DFT results

| crystal | space group | system | theory | d_max from B to its first coordination shell [angstrom] | εzz (z normal to the (001) plane) [%] |
|---|---|---|---|---|---|
| MnB | Cmcm | +3% biaxial strain in the (001) plane | PBEsol | 1.795 | -2.017 |